DFT results

DFT-r2SCAN gives a random alloy of SnₓPt₁₋ₓO₂ (x = 0.5) (space group P4₂/mnm, No. 136) (remark: The cell didn't keep the structure that is given, since the atoms of one kind of site moved 0.13 Å together, so its values are those of a distorted form) a mean lengths of the given structures bonds (Sn–O) of 2.05 Å and a mean lengths of the given structures bonds (Pt–O) of 2.02 Å.
r2SCAN+rVV10 predicts that a random alloy of (SbₓRh₁₋ₓ)₂Se₃ (x = 0.75) (space group Pnma, No. 62) (remark: The cell didn't keep the structure that is given, since its atoms moved up to 1.2 Å from their sites, so its values are those of a distorted form) has a mean lengths of the given structures bonds (Sb–Se) of 2.89 Å and a mean lengths of the given structures bonds (Rh–Se) of 2.59 Å.